DFT results

Calculations on Rb₄Pt₃S₅ (R3c) with r²SCAN yield a bulk modulus B_0 of 26 GPa.
Calculations on MnIrP₈ (P1̄) with GGA-PBEsol yield a bulk modulus B_0 of 162 GPa.
Calculations on Pd4Cu3H3 (R3) with r²SCAN+rVV10 yield a bulk modulus B_0 of 167 GPa.
With r²SCAN, we obtain for Pr₂Fe₂O₃S₂ (I4/mmm) a bulk modulus B_0 of 96 GPa.